First-principles data

With mBEEF, we obtain for Ga5 In3 S2 Se6 (Pm, no. 6) a calculated largest energy gap near the Fermi level of 1.269 eV and a calculated HOMO-LUMO gap of 1.269 eV.
With r2SCAN, we obtain for a (10-10) slab of As2 Ga1 Y6 (P-62m, no. 189) (film 6.8 angstroms in thickness) an average nearest-neighbour interatomic distance of 2.911 Å, a vertical distance between the film's topmost and bottommost nuclei of 5.292 Å and a shortest interatomic contact of 2.880 Å.
Calculations on substitutional magnesium on the zinc site (8-fold site) in Ag1 Au5 Zn4 (P4/mmm, no. 123) (1 out of 16) with r2SCAN yield a unit-cell parameter a of 3.076 Å, a c-axis length of 16.98 Å, an average bond length at the dopant site (8 nearest neighbors) of 2.779 Å and a ΔV_atom/V_atom of 0.553 %.
Calculations on the neutral yttrium self-interstitial in Ni1 Sb2 Y6 (P-62m, no. 189) (27-atom simulation cell, with respect to the elemental phases) with PBEsol yield a formation enthalpy of 1.90 eV.